{"compound": "a-InGaZnO4", "system": "O atom (bonded to 1 In and 3 Zn; 3.85 Å from the defect) at an O vacancy with one H 3.4 Å away (charge -1; as H on metal; the missing O was bonded to 3 In and 1 Ga; the metals nearest to the vacant site are Ga at 1.5 Å, Zn at 1.9 Å, Ga at 2.2 Å, Zn at 3.2 Å and Ga at 3.3 Å)", "method": "LAK on r2SCAN geometries", "remark": "such values missed their lab check; a learned potential made the glass; metals trap two of the electrons, and in HSE06 such forms are almost never as stable as charge +1", "quadrupole coupling C_Q of ¹⁷O [MHz]": 1.33}
{"compound": "amorphous In-Ga-O with In:Ga = 1:5", "system": "O atom (bonded to 3 Ga; 2.93 Å from the defect) at an O vacancy (charge +2; the missing O was bonded to 3 Ga; nearest metals Ga at 2.2 Å, Ga at 2.3 Å, Ga at 2.3 Å, Ga at 3.4 Å and In at 3.4 Å)", "method": "DFT-r2SCAN", "remark": "such values missed their lab check; a learned potential made the glass", "quadrupole coupling C_Q of ¹⁷O [MHz]": 3.60, "field-gradient asymmetry η": 0.51}
{"compound": "amorphous In-Ga-Zn oxide (In:Ga:Zn = 1:1:4)", "system": "O atom (bonded to 2 In and 1 Ga; 3.39 Å from the defect) at interstitial H (charge +1; as a hydroxyl; nearest metals Zn at 2.3 Å, Ga at 2.6 Å, Ga at 2.7 Å, In at 2.9 Å and Zn at 2.9 Å)", "method": "HSE06 on r2SCAN geometries", "remark": "such values missed their lab check; a learned potential made the glass", "quadrupole coupling C_Q of ¹⁷O [MHz]": 4.50}
{"compound": "amorphous In-Ga-Zn oxide (In:Ga:Zn = 1:1:2)", "system": "O atom (bonded to 1 Ga and 2 Zn; 3.87 Å from the defect) at an O vacancy (charge 0; the missing O was bonded to 1 Ga and 2 Zn; nearest metals Zn at 1.6 Å, Ga at 1.6 Å, Zn at 2.1 Å, Zn at 3.3 Å and Ga at 3.3 Å)", "method": "LAK on r2SCAN geometries", "remark": "such values missed their lab check; a learned potential made the glass; includes a lasting rearrangement of the glass", "quadrupole coupling C_Q of ¹⁷O [MHz]": -2.57}
{"compound": "amorphous multicomponent oxide with In, Ga and Zn cations in a mole ratio of 3:1:1", "system": "O atom (bonded to 2 In and 1 Ga; 2.56 Å from the defect) at an O vacancy holding one H (charge +1; as H on metal; the missing O was bonded to 2 In, 1 Ga and 1 Zn; nearest metals Ga at 1.7 Å, In at 2.2 Å, In at 2.3 Å, Zn at 2.7 Å and Ga at 3.2 Å)", "method": "LAK on r2SCAN geometries", "remark": "such values missed their lab check; a learned potential made the glass; includes a lasting rearrangement of the glass", "quadrupole coupling C_Q of ¹⁷O [MHz]": 5.37}
{"compound": "amorphous In-Ga-Zn oxide (In:Ga:Zn = 1:4:1)", "system": "O atom (bonded to 3 Ga; 2.62 Å from the defect) at interstitial H (charge +1; as a hydroxyl; nearest metals Ga at 2.4 Å, Ga at 2.4 Å, Ga at 2.7 Å, In at 3.1 Å and Ga at 3.1 Å)", "method": "DFT-r2SCAN", "remark": "such values missed their lab check; a learned potential made the glass", "quadrupole coupling C_Q of ¹⁷O [MHz]": 4.49, "field-gradient asymmetry η": 0.26}
{"compound": "amorphous In2O3", "system": "O atom (bonded to 4 In; 3.86 Å from the defect) at interstitial H (charge -1; as a hydroxyl; nearest metals In at 2.3 Å, In at 2.6 Å, In at 2.7 Å, In at 2.9 Å and In at 3.0 Å)", "method": "LAK on r2SCAN geometries", "remark": "such values missed their lab check; a learned potential made the glass; metals trap two of the electrons, and in HSE06 such forms are almost never as stable as charge +1; includes a lasting rearrangement of the glass", "quadrupole coupling C_Q of ¹⁷O [MHz]": -1.70}
{"compound": "amorphous In-Ga oxide (In:Ga = 1:1)", "system": "O atom (bonded to 1 In and 2 Ga; 2.60 Å from the defect) at an O vacancy holding two H (charge 0; as two H on metals; the missing O was bonded to 2 In and 1 Ga; nearest metals Ga at 1.7 Å, In at 2.2 Å, In at 2.2 Å, In at 3.6 Å and Ga at 3.7 Å)", "method": "LAK on r2SCAN geometries", "remark": "such values missed their lab check; a learned potential made the glass", "quadrupole coupling C_Q of ¹⁷O [MHz]": 5.31}